First-principles data

1. second configuration of the Σ9(114) grain boundary in copper: DFT (r2SCAN) grain boundary energy 0.773 J/m2, excess volume per unit area 0.273 angstrom, GB resistance-area product (RA) 0.1016 fΩ m²
2. Σ11 CSL boundary in Mo with a (332) boundary plane: PET-MAD (a learned potential) grain boundary energy 1.78 J/m2, excess volume per unit area 0.170 angstrom
3. (21$\bar{3}$0) grain-boundary interface in ruthenium: PET-MAD (a learned potential) grain boundary energy 1.51 J/m2, excess volume per unit area 0.228 angstrom